{"formula": "hexagonal ZrAuGa", "sg": "P63mc", "xc": "PET-OMat-S (machine-learned potential)", "volume [Å³ per atom]": 18.9}
{"formula": "tetragonal Pt3Ni2Au", "sg": "P4/mmm", "xc": "hybrid DFT (HSE06)", "net moment [μB per atom]": 0.53}
{"formula": "tetragonal AgInSn2", "sg": "P4/mmm", "case": "+6.75% shear, axes [100] and [001]", "xc": "AM05", "remark": "doubtful", "energy relative to the unstrained cell [meV/atom]": 2.603}
{"formula": "tetragonal Rb2SeCl4IBr", "sg": "I4mm", "xc": "EV93", "mean electron mass [electron masses]": 0.52}